Computed values

When ScTi$_5$ (P$\bar{6}$2m, hexagonal) is calculated with GGA-PBEsol, the elastic constant C$_{33}$ is 181.3 GPa, the elastic constant C$_{44}$ is 45.33 GPa, the Drude plasma energy ħω_p averaged over directions is 2.917 eV, the basal-plane Drude plasma energy ħω_p is 3.162 eV, the c-axis Drude plasma frequency is 2.352 eV and the direction-averaged resistivity scaling figure of merit (ρ$_{0λ}$) is 17.27 10⁻¹⁶ Ω m².
We ran GGA-PBEsol on RbNaMg$_2$Sb$_2$ (P4mm, tetragonal) and found that its elastic constant C$_{33}$ is 17.40 GPa, its elastic constant C$_{44}$ is 7.87 GPa, its Poisson's ratio (Hill) is 0.254, its polycrystalline longitudinal elastic wave velocity v$_l$ is 3.088 km s⁻¹, its polycrystalline transverse sound velocity is 1.772 km s⁻¹ and its θ$_D$ from the mean sound velocity is 186.4 K.
We ran GGA-PBEsol on Mo$_8$Pd (I4/mmm, tetragonal) and found that its elastic constant C$_{33}$ is 421.2 GPa, its elastic constant C$_{44}$ is 85.05 GPa, its Poisson's ratio (Hill) is 0.358, its polycrystalline longitudinal elastic wave velocity v$_l$ is 5.941 km s⁻¹, its polycrystalline transverse sound velocity is 2.791 km s⁻¹ and its θ$_D$ from the mean sound velocity is 376.4 K.
We ran GGA-PBEsol on KIrTe$_2$ (P$\bar{3}$m1, trigonal) and found that its elastic constant C$_{33}$ is 59.25 GPa, its elastic constant C$_{44}$ is 23.20 GPa, its Poisson's ratio (Hill) is 0.260, its polycrystalline longitudinal elastic wave velocity v$_l$ is 3.469 km s⁻¹, its polycrystalline transverse sound velocity is 1.977 km s⁻¹ and its θ$_D$ from the mean sound velocity is 216.3 K.